Formula & Space group & Case & Method & Remark & Result \\
\hline
HfN & Fm-3m & Au on N's site & RPBE on r2SCAN geometries & not checked against measurements & solution energy (against bulk Au and N2) 7.02 eV \\
cubic palladium (Pd) & Fm-3m & interstitial oxygen atom, most stable site, O next to 4 Pd, O taken from O2 gas & r2SCAN meta-GGA & this method missed its lab check on heats of solution; run without spin, though r2SCAN would give the crystal moments & solution energy (without zero-point energy) 0.53 eV; solution energy (with zero-point energy) 0.57 eV \\
additional lanthanum atom in an amorphous SiBCN matrix containing 8% hydrogen & - & charge +1, Fermi level at mid-gap, mean over cells' lowest sites & HSE06 on r2SCAN geometries & not checked against measurements; the glass is a bond-switching model; the guest binds to a flaw of the glass in some cells; the glass settled further in some cells & solution energy (against a free La atom) -7.30 eV \\
TaC & Fm-3m & Pt on Ta's site, rich limits set by the pure elements or spontaneous vacancies, ignoring other compounds & PBEsol on r2SCAN geometries & not checked against measurements & solution energy (Ta-rich, Pt from bulk Pt) 4.45 eV; solution energy (C-rich, Pt from bulk Pt) 4.02 eV \\
amorphous SiOCN with 11 at.% H (Si$_{40}$O$_{40}$N$_{18}$C$_{10}$H$_{14}$ model) & - & one triplet O2 molecule, at one cell's lowest site, centred 2.8 Å from the nearest atom of the undisturbed glass, closest contact O to H 2.66 Å & r2SCAN on r2SCAN+rVV10 geometries & not checked against measurements; the glass is a bond-switching model; the search can miss sites where the gas takes an electron or reacts & solution energy (from the free gas, negative if bound) -0.09 eV \\
Al3Sc & Pm-3m & C trapped at a vacancy of Sc, C next to 4 Al and 1 Sc, including the vacancy's formation, C taken from CH4 with release of H2, removed Sc referred to the pure element & r2SCAN+rVV10 on rescaled r2SCAN geometries & not checked against measurements; a site further from the vacancy may bind it more & solution energy (without zero-point energy) 4.88 eV; solution energy (with zero-point energy from r2SCAN) 4.32 eV \\
orthorhombic molybdenum mononitride (MoN) & Pnma & nickel incorporated on the nitrogen sublattice & PBEsol on r2SCAN geometries & not checked against measurements; the perfect host can distort, which makes this less sure & solution energy (against bulk Ni and N2) 3.87 eV \\
amorphous hydrogenated silicon carbonitride (a-SiCN:H) containing 21 at.% hydrogen (Si$_{46}$N$_{32}$C$_{26}$H$_{28}$ model) & - & one CH4 molecule, at one cell's lowest site, centred 2.46 Å from the nearest atom of the undisturbed glass, closest contact H to H 2.21 Å & r2SCAN on r2SCAN+rVV10 geometries & not checked against measurements; the glass is a bond-switching model; for the intact gas, which may also react with the glass & solution energy (from the free gas, negative if bound) -0.10 eV \\
tetragonal N5 Ta4 & I4/m & silver incorporated on the nitrogen sublattice, the lowest of the inequivalent sites, rich limits set by the pure elements or spontaneous vacancies, ignoring other compounds & optB86b-vdW on r2SCAN geometries & not checked against measurements & solution energy (Ta-rich, Ag from bulk Ag) 2.70 eV; solution energy (N-rich, Ag from bulk Ag) 4.74 eV \\
orthorhombic nickel monosilicide (NiSi) & Pnma & magnesium incorporated on the nickel sublattice & r2SCAN meta-GGA & not checked against measurements & solution energy (against bulk Mg and bulk Ni) 2.84 eV \\
ZrO$_{2}$ with an amorphous structure & - & one Ar atom, at one cell's lowest site, centred 2.24 Å from the nearest atom of the undisturbed glass, closest contact Ar to O 2.59 Å & r2SCAN+rVV10 & not checked against measurements; a learned potential made the glass & solution energy (from the free gas, negative if bound) 1.16 eV; zero-point correction to the solution energy 0.04 eV \\
glassy SiO$_{2}$ of low density & - & one H2 molecule, at one cell's lowest site, centred 2.75 Å from the nearest atom of the undisturbed glass, closest contact H to O 2.54 Å & r2SCAN+rVV10 & not checked against measurements; the glass is a bond-switching model & solution energy (from the free gas, negative if bound) -0.10 eV; zero-point correction to the solution energy 0.08 eV \\
orthorhombic titanium disilicide (TiSi$_{2}$) & Fddd & tin incorporated on the silicon sublattice & PBEsol on r2SCAN geometries & not checked against measurements & solution energy (against bulk Sn and bulk Si) 1.43 eV \\
cubic tungsten (W) & Im-3m & vacancy-trapped hydrogen, H next to 5 W, including the vacancy's formation, H taken from H2 gas & r2SCAN+rVV10 on rescaled r2SCAN geometries & not checked against measurements & solution energy (without zero-point energy) 3.31 eV \\
excess Cu atom in non-crystalline Na$_{2}$Si$_{2}$O$_{5}$ & - & charge +1, Fermi level at mid-gap, mean over cells' lowest sites & r2SCAN meta-GGA & not checked against measurements; a learned potential made the glass & solution energy (against bulk Cu) 0.96 eV; solution energy (against a free Cu atom) -2.94 eV \\
cubic zirconium mononitride (ZrN) & Fm-3m & silicon incorporated on the zirconium sublattice & r2SCAN meta-GGA & not checked against measurements & solution energy (against bulk Si and bulk Zr) 5.16 eV \\
Al$_{2}$O$_{3}$ with an amorphous structure & - & one H2O molecule, at one cell's lowest site, centred 1.75 Å from the nearest atom of the undisturbed glass, closest contact H to O 1.36 Å & r2SCAN+rVV10 & not checked against measurements; a learned potential made the glass; bonds of the glass change; for the intact gas, which may also react with the glass & solution energy (from the free gas, negative if bound) -0.08 eV; zero-point correction to the solution energy 0.10 eV \\
trigonal ditantalum nitride (Ta$_{2}$N) & P-31m & copper incorporated on the nitrogen sublattice, the lowest of the inequivalent sites, rich limits set by the pure elements or spontaneous vacancies, ignoring other compounds & PBEsol on r2SCAN geometries & not checked against measurements & solution energy (Ta-rich, Cu from bulk Cu) 3.34 eV; solution energy (N-rich, Cu from bulk Cu) 6.51 eV \\
cubic iridium (Ir) & Fm-3m & vacancy-trapped chlorine, Cl next to 9 Ir, including the vacancy's formation, Cl taken from HCl with release of H2 & RPBE on rescaled r2SCAN geometries & not checked against measurements & solution energy (without zero-point energy) 5.40 eV; solution energy (with zero-point energy from r2SCAN) 5.39 eV \\
cubic nickel monoaluminide (NiAl) & Pm-3m & interstitial hydrogen atom, most stable site, H next to 2 Ni, H taken from H2 gas & r2SCAN meta-GGA & not checked against measurements & solution energy (without zero-point energy) 0.75 eV; solution energy (with zero-point energy) 0.81 eV \\
single Mg impurity in OSG (SiCOH) with a CH3/Si ratio of 1 & - & charge 0, mean over cells' lowest sites & r2SCAN meta-GGA & not checked against measurements; the glass is a bond-switching model & solution energy (against bulk Mg) 1.00 eV; solution energy (against a free Mg atom) -0.71 eV \\
excess Mo atom in non-crystalline GeSe$_{2}$ & - & charge 0, mean over cells' lowest sites & PBEsol on r2SCAN geometries & not checked against measurements; a learned potential made the glass; the guest binds to a flaw of the glass in some cells; the glass settled further in some cells & solution energy (against bulk Mo) -0.16 eV; solution energy (against a free Mo atom) -7.28 eV \\
amorphous HfSiO4 & - & one He atom, at one cell's lowest site, centred 3.15 Å from the nearest atom of the undisturbed glass, closest contact He to O 3.15 Å & rev-vdW-DF2 on r2SCAN+rVV10 geometries & not checked against measurements; a learned potential made the glass & solution energy (from the free gas, negative if bound) -0.06 eV \\
excess Ru atom in non-crystalline Zr$_{2}$Al$_{2}$O$_{7}$ & - & charge +3, Fermi level at mid-gap, mean over cells' lowest sites & HSE06 on r2SCAN geometries & not checked against measurements; a learned potential made the glass & solution energy (against a free Ru atom) -3.36 eV \\
cubic niobium monocarbide (NbC) & Fm-3m & copper incorporated on the niobium sublattice, rich limits set by the pure elements or spontaneous vacancies, ignoring other compounds & optB86b-vdW on r2SCAN geometries & not checked against measurements & solution energy (Nb-rich, Cu from bulk Cu) 3.33 eV; solution energy (C-rich, Cu from bulk Cu) 3.20 eV \\
porous organosilicate glass (SiCOH) with a CH3:Si ratio of 2:3 (Si$_{27}$C$_{18}$O$_{45}$H$_{54}$ model) & - & one NH3 molecule, at one cell's lowest site, centred 2.67 Å from the nearest atom of the undisturbed glass, closest contact H to H 2.64 Å & r2SCAN+rVV10 & not checked against measurements; the glass is a bond-switching model & solution energy (from the free gas, negative if bound) -0.35 eV; zero-point correction to the solution energy 0.05 eV \\
extra ruthenium atom in H-free silicon oxycarbide glass containing 9% C & - & charge -1, Fermi level at mid-gap, mean over cells' lowest sites & HSE06 on r2SCAN geometries & not checked against measurements; the glass is a bond-switching model & solution energy (against a free Ru atom) -1.10 eV \\
excess Ru atom in non-crystalline ZrO$_{2}$ & - & charge +4, Fermi level at mid-gap, mean over cells' lowest sites & r2SCAN+rVV10 on r2SCAN geometries & not checked against measurements; a learned potential made the glass & solution energy (against bulk Ru) 2.34 eV; solution energy (against a free Ru atom) -4.33 eV \\
a-SiOC (9 at.% C, H-free, Si$_{42}$C$_{10}$O$_{64}$ supercell) & - & one Xe atom, at one cell's lowest site, centred 3.45 Å from the nearest atom of the undisturbed glass, closest contact Xe to O 3.46 Å & rev-vdW-DF2 on r2SCAN+rVV10 geometries & not checked against measurements; the glass is a bond-switching model & solution energy (from the free gas, negative if bound) -0.40 eV \\
hydrogenated amorphous silicon carbide (SiC:H) with 42% H (modelled as Si40C44H60) & - & one HF molecule, at one cell's lowest site, centred 2.49 Å from the nearest atom of the undisturbed glass, closest contact H to H 1.59 Å & rev-vdW-DF2 on r2SCAN+rVV10 geometries & not checked against measurements; the glass is a bond-switching model & solution energy (from the free gas, negative if bound) -0.40 eV \\
Ni interstitial in hydrogenated amorphous silicon carbonitride (a-SiCN:H, 39 at.% H) & - & charge -1, Fermi level at mid-gap, mean over cells' lowest sites & r2SCAN meta-GGA & not checked against measurements; the glass is a bond-switching model & solution energy (against bulk Ni) 2.05 eV; solution energy (against a free Ni atom) -2.54 eV \\
hexagonal tantalum disilicide (TaSi$_{2}$) & P6$_{2}$22 & tungsten incorporated on the silicon sublattice & RPBE on r2SCAN geometries & not checked against measurements & solution energy (against bulk W and bulk Si) 2.44 eV \\